Computed values

Task: estimate the rev-vdW-DF2 result for Ti(OiPr)4 adsorbed on Ru(0001), with a quarter layer of O in hcp hollows (2×2) (adsorbed as the whole molecule, 0.57 per square nanometre).
Answer: closest bonding distance of adsorbate Ti to surface O 2.04 Å